Calculated properties

Calculations on Ag (Fm-3m) (stretched along [211], otherwise unconstrained) with DFT (r2SCAN) (remark: this method missed its lab check; in r2SCAN an instability sets in before the peak) yield an ideal tensile strength (first peak of the true stress) of 6.74 GPa and a ratio of the ideal strength to the Young's modulus of 0.087.
With rev-vdW-DF2, we obtain for HCOOH* dissociation to COOH* + H* on CO/Mo(321) with 9.0 CO species/nm² (surface cell area 1.11 nm²) (remark: the layer has a lower arrangement that the search missed; the layer rearranges into a higher form than its reference, and a lower one may exist; the search may have missed a lower arrangement of the layer) a C-H distance in the transition state (breaking bond) of 1.37 Å, a magnitude of the transition state's imaginary frequency (rigid slab) of 229 cm-1, a net Bader charge on the adsorbate in the transition state of -0.64 e and a zero-point correction to the forward barrier of -0.12 eV.
With r2SCAN+rVV10, we obtain for an O atom (in H3OSi; bonded to H and Si) of reacted SiH3(OH) (split into H3OSi (on Cu) and H (on Cu)) on adsorbate-free Cu(111) (adsorption density 1.14 nm⁻²) (remark: other products may be lower) a bond length O-H of 0.96 Å, a bond length O-Si of 1.65 Å and a height above the adsorbate-free surface's top heavy atom of 3.0 Å.
Calculations on a Zn atom (neighbours O at 1.93, 1.99, 2.14 and 2.32 Å; H at 1.65 Å; nearest metal Zn at 2.65 Å; 1.65 Å from the defect) at interstitial H (charge -1; as H on metal; nearest metals Zn at 1.7 Å, Zn at 1.7 Å, Ga at 2.6 Å, Ga at 3.1 Å and In at 3.3 Å) in amorphous multicomponent oxide with In, Ga and Zn cations in a mole ratio of 1:4:1 with DFT (r2SCAN) (remark: not checked against measurements; a learned potential made the glass; usually not the lowest form at this charge; without the cell's charged background, about 0.2 eV higher per unit of positive charge; with the core hole its sign may differ) yield an initial-state Zn 1s binding-energy shift (relative to its element's mean in the defect-free film) of 0.36 eV and an initial-state Zn 1s binding-energy shift (relative to the same atom without the defect) of 0.20 eV.
Calculations on the point defect Ir_Hf in monoclinic HfO2 (charge -2, spin 1/2, about C1 symmetry, nucleus: Hf with 7 O at 2.05 to 2.27 Å and 1 Ir at 2.85 Å, 2.85 Å from the atom with the most spin) with PBEsol on HSE06 geometries (remark: this charge is never the stable one) yield a net spin on the atom (in its Voronoi cell) of -0.003 electrons.
With DFT (PBEsol), we obtain for the band of the umbrella of CH3 bonded to Al (the higher in wavenumber of 2 such; one mode per cell) at the reacting site before the step AlMe2* → AlMe* + Me* (earlier: AlMe3 monomer dissociates at its bond to Me) on bare a-InGaZnO4 (cell area 1.2 nm²) (remark: not checked against measurements; one small patch, and a learned potential made the glass) an infrared intensity (per cell, field normal to the surface) of 0.6 km/mol.
Calculations on an extra W atom in amorphous GeSe (charge +1, mean over cells) with DFT (r2SCAN) (remark: a learned potential made the glass; charge or spin leaves the guest in some cells; a saddle is unconfirmed) yield a Bader charge of W (at the transition state of migration) of 0.91 e, a net spin moment (at the transition state of migration) of 1 μB, a distance from W to its nearest atom (at the transition state of migration) of 2.36 Å and a strain energy of the glass (at the transition state of migration) of 5.32 eV.
Calculations on HfCp(NMe2)3 adsorbed on Si0.5Ge0.5(100), with OH on each dimer's Si and H on its Ge, on alternate sides of the row (molecular adsorption, coverage 0.82 nm⁻²) with r2SCAN+rVV10 (remark: not checked against measurements; one random arrangement of the alloy) yield an adsorption energy (negative if bound) of -1.05 eV.
With TASK, we obtain for N on O's site with added H near the interface of amorphous Al2O3 on β-Ga2O3(-201) (3.3 Å into the β-Ga2O3 from interface 1) (remark: one site in one model; a metastable level in HSE06; the passivant doesn't stay bonded at the defect; includes a wider rearrangement of the stack; an unsure charge correction; its depth differs with its charge; the same calculation in HSE06 missed its lab check) a transition level above valence band of β-Ga2O3 (+5/+4) of 0.15 eV.
Calculations on the reaction H* + H* → H2(g) (recombinative desorption) at two neighbouring top atoms (Ge-H and Sn-H) on hydrogen-terminated Ge(111) surface (1.25 nm² surface cell) with rev-vdW-DF2//r2SCAN+rVV10 (remark: not checked against measurements) yield a reaction energy (to the separated products) of 0.74 eV, a reaction energy (to the adsorbed products, before desorption) of 0.69 eV and a desorption energy of the gaseous product of 0.06 eV.
With r2SCAN on HSE06 geometries, we obtain for the N_i-P_N complex in wurtzite GaN (charge 0, spin 1/2, about Cs symmetry, nucleus: N with 1 P at 1.61 Å and 3 Ga at 1.89 to 2.18 Å, part of the defect, 1.61 Å from the atom with the most spin) (remark: in a test radical the isotropic part was over 25% off the all-electron value) an isotropic ¹⁴N hyperfine coupling a of 11.8 MHz and an axial ¹⁴N hyperfine coupling b (A∥ = a + 2b) of 8.68 MHz.
With ωB97X-D3(BJ), we obtain for gaseous SbCl2(OSiMe3) (name: dichloro(trimethylsiloxo)antimony) a Hirshfeld charge on the Sb atom of 0.57 e, a Hirshfeld charge on each Cl atom of -0.17 e and a Hirshfeld charge on the trimethylsiloxo ligand of -0.21 e.
Calculations on a Si atom (bonded to 3 O at 1.63 to 1.65 Å and 1 B at 2.02 Å; bonded to the added B; 0.3 Å into the Si from the interface) at a Si dangling bond (backed by three Si, a model of the Pb1 centre) with B in place of the Si (charge -1; spin moment 1 μB; 1.0 Å into the Si from the interface) in a stack of SiO2 on Si(001) with PBEsol ΔSCF on HSE06 geometries (remark: atoms' shifts narrowly missed their lab check; one small model of the interface; the frozen core made Si's shifts 12% too large in test molecules) yield an initial-state part of the Si 2p shift (relative to the same atom without the defect) of -0.76 eV and a final-state (screening) part of the Si 2p shift (relative to the same atom without the defect) of -0.04 eV.
Calculations on the ligand transfer O* + SiF4 → O-SiF3* + F*, which hands F to a top Ti atom (originally bonded to 5 O) on pristine rutile TiO2(110) (1.15 nm² surface cell) with transition-state theory on RPBE//r2SCAN+rVV10 (remark: not checked against measurements; sensitive to the slab's thickness; this method's largest rise lies between other states) yield a log10 of the rate of crossing the barrier in s⁻¹ (from the gas at 1 Torr, per free site, 150 °C) of -8.1, a log10 of the rate of crossing the barrier in s⁻¹ (from the gas at 1 Torr, per free site, 250 °C) of -6.3 and a log10 of the rate of crossing the barrier in s⁻¹ (from the gas at 1 Torr, per free site, 350 °C) of -5.0.
Calculations on the cleavage reaction N2H4(a) → 2 NH2(a) on the CO-covered Ir(111) facet (7.8 CO per square nanometre) (surface cell area 1.03 nm²) with r2SCAN+rVV10//rev-vdW-DF2 (remark: the same calculation in rev-vdW-DF2 missed its lab check on clean surfaces' barriers; the layer rearranges into a higher form than its reference, and a lower one may exist; the saddle is mainly another motion than the bond's breaking) yield an activation barrier from the adsorbed reactant of 0.71 eV, a reverse activation barrier from the separately adsorbed products of 1.56 eV and an energy of the transition state less that on the clean surface, both relative to the gas of 0.64 eV.
Calculations on the ligand transfer F* + GeCl4 → Cl* + GeFCl3, which hands Cl to a top Mg atom (originally bonded to 5 F) on MgF2(110) (1.58 nm² surface cell) with RPBE//r2SCAN+rVV10 (remark: not checked against measurements; the ligand ends on another atom) yield a reaction energy (from the separated reactants to the separated products) of 0.62 eV.
Calculations on the reaction Pt(CH3)2(CO)2* → Pt(CH3)(CO)2* + CH3* on Si-terminated PtSi(011) (axes b < a < c) precovered with 15.8 Si per nm² (surface cell area 1.58 nm²) with harmonic transition-state theory on rev-vdW-DF2 (remark: this method missed its lab check on clean surfaces' barriers; the surface itself rearranges; the barrier may be too high, as the path starts above the reactants' lowest state; the search may have missed a lower arrangement of the layer; may be too fast, as any rise to the separated fragments isn't counted) yield a log10 of the forward rate constant in s⁻¹ (200 °C) of 5.3, a log10 of the forward rate constant in s⁻¹ (300 °C) of 6.4 and a log10 of the forward rate constant in s⁻¹ (400 °C) of 7.1.
Calculations on gaseous V(NtBu)Br3 (name: tribromo(tert-butylimido)vanadium) with ωB97M-V//ωB97X-D3(BJ) yield a V 3d share of the extra electron's orbital in the relaxed anion of 75 %, a Br 4p share of the extra electron's orbital in the relaxed anion of 20 % and a root-mean-square radius of the extra electron's orbital in the relaxed anion of 1.4 Å.
With RPBE//r2SCAN+rVV10, we obtain for the etch step (*N)2(*NH)SiF + HF(g) + H2O(g) → (*N)2SiF2···*NH2 + H2O(g) (HF adding across the Si-N back bond (to *NH), with H2O as the proton's relay) on amorphous Si3N4 with 4.3 F and 4.3 NH per nm² (at the Si that starts bonded to F at 1.59, N at 1.69, N at 1.80 and N at 1.84 Å, 1.16 nm² cell) (remark: not checked against measurements; its edge-sharing tetrahedra may be unusually reactive; one patch of a glass that a learned potential made; one site of one small amorphous model; other bonds change too; the surface is metastable, as it has a lower form) a reaction energy (from the separated reactants to the separated products) of -2.61 eV.
Calculations on Sb replacing Si near the interface of a SiO2 overlayer on Si3N4 (1.3 Å deep in the a-SiO2 layer measured from interface 2, bonded to 1 N and 3 O) with TASK (remark: one site in one model; the same calculation in HSE06 missed its lab check) yield a transition level above valence band of amorphous Si3N4 (0/-1) of 0.52 eV.
With DFT (r2SCAN), we obtain for a freestanding (0001) thin film (t = 1.34 nm) of Re (P63/mmc) (6-layer slab) a density of states at the Fermi level of 0.633 states/(eV atom).
With hybrid DFT (HSE06), we obtain for the point defect Si_Al in Al3As4In (P-43m) (chemically ordered alloy, elemental reservoirs (Δμ_i = 0 for all species)) (remark: not checked against measurements) a formation energy with Fermi level in mid gap of 1.47 eV, a most stable charge with Fermi level in mid gap of 1 e, a formation energy with Fermi level at valence band top (charge +1) of 0.39 eV and a formation energy with Fermi level at valence band top (charge -1) of 4.44 eV.
With rev-vdW-DF2, we obtain for the band of the C-H stretch of CH3 bonded to N (the higher in wavenumber of 2 such; one mode per cell) at the reacting site after the step Zr-O-H* + Hf(NMe2)4 → Zr-O-Hf(NMe2)3* + HNMe2 (earlier: ZrCl4 binds at O-H and loses Cl as HCl, then H2O replaces the grafted group's Cl with OH, releasing HCl (three times)) on α-cristobalite SiO2(101) surface with 4.9 single silanol groups per nm² (cell area 1.6 nm²) (remark: such values missed their lab check in r2SCAN+rVV10; the product may have lower forms) a harmonic wavenumber of 2934 cm-1.
Calculations on thermal ALD of Pt on Pt(111) from Pt(MeCp)(CH3)3, then O2, then H2 (doses: 10 Pa for 2 s then 100 Pa for 10 s then 100 Pa for 10 s, with 5 s purges) with a mean-field microkinetic model on r2SCAN+rVV10//rev-vdW-DF2 (worse than guessing on published processes) (remark: this model missed its lab check; the model has no sink for the precursor's carbon, so any that stays limits growth; no sign that the precursor is stable) yield a highest temperature of the ALD window (scanned from 50 to 400 °C) of 400 °C.
Calculations on a single S atom inserted into amorphous Ta2N (averaged over models, preferred site half filled, in equilibrium with ³S2 as an ideal gas) with RPBE on rescaled r2SCAN geometries (remark: not checked against measurements; a most stable site has a host atom moved to another place, and a lower one may have been missed; a learned potential made the glass) yield a log10 of the gas pressure in bar (25 °C) of -66.5, a log10 of the gas pressure in bar (100 °C) of -51.1 and a log10 of the gas pressure in bar (400 °C) of -24.0.
Calculations on an O atom (bonded to 2 In and 1 Ga at 1.82 to 2.13 Å) in amorphous multicomponent oxide with In, Ga and Zn cations in a mole ratio of 2:3:1 (no defects, quench #6) with DFT (r2SCAN) (remark: such values missed their lab check; a learned potential made the glass) yield a quadrupole coupling C_Q of ¹⁷O of 4.28 MHz and a field-gradient asymmetry η of 0.71.
With PBEsol on HSE06 geometries, we obtain for the point defect Mn_Ti in tetragonal O3SrTi (charge 0, spin 3/2, about C1 symmetry, nucleus: O with 1 Mn at 1.94 Å, 1 Ti at 1.94 Å and 3 Sr at 2.67 to 2.78 Å, 1.94 Å from the atom with the most spin) (remark: some of the distortion may be the host's own; its structure isn't quite that of the measured centre) an isotropic ¹⁷O hyperfine coupling a of 0.55 MHz, an axial ¹⁷O hyperfine coupling b (A∥ = a + 2b) of 1.89 MHz, a quadrupole coupling eQVzz/h of ¹⁷O of -3.32 MHz and a net spin on the atom (in its Voronoi cell) of 0.030 electrons.
With rev-vdW-DF2, we obtain for N2H4 adsorbed on Ru(0001) precovered with 3.1 Me-amd per nm² (1.59 nm² cell, Me-amd: N,N'-dimethylacetamidinate) a shortest bond from adsorbate N to surface Ru of 2.16 Å, a longest N-H bond length within the adsorbate of 1.04 Å and a N-N bond length within the adsorbate of 1.47 Å.
With ωB97X-D3(BJ), we obtain for the protonolysis channel of the gas-phase GaF3 + HN(CH3)2 reaction leading to Ga(N(CH3)2)F2 + HF a reaction entropy at 298 K and 1 bar of -16.0 J/(mol K) and a zero-point contribution to the reaction enthalpy of -7.9 kJ/mol.
With optB86b-vdW on r2SCAN geometries, we obtain for vacancy-assisted Zn migration in AlCTa2 (P63/mmc) (on the Al sublattice, in a pair with one Al vacancy) (remark: the same calculation in r2SCAN missed its lab check; diffusion in real samples may be far faster) an activation energy of diffusion with equilibrium vacancies (against bulk Al) of 3.62 eV.
With DFT (PBEsol), we obtain for Ruddlesden-Popper-type Ba4Ti3O10 ((001) film at +2% biaxial strain, space group Fmm2, the ideal Ruddlesden-Popper cell's axes a ≤ b, single domain at 0 K and fixed strain) (remark: the same calculation in r2SCAN+rVV10 missed its lab check; the cell is polar, so this may be a frozen ferroelectric's response) a mean static permittivity of 31.8, a static permittivity normal to the film of 29.9, a static permittivity along a of 32.8, a static permittivity along b of 32.8 and a static permittivity along c of 29.9.
With DFT (r2SCAN), we obtain for polar orthorhombic (Pca21) Hf0.5Zr0.5O2 with Lu on 6.25% of the cation sites and compensating vacancies on 1.56% of the O sites (film constrained in plane to the (111) net of the polar phase, biaxially strained by +2%, own lowest-energy orientation, alloy modeled by one Hf15Zr15Lu2O63 SQS) (remark: not checked against measurements) a shortest edge of the pseudocubic cell of 5.104 Å, a middle edge of the pseudocubic cell of 5.135 Å and a longest edge of the pseudocubic cell of 5.314 Å.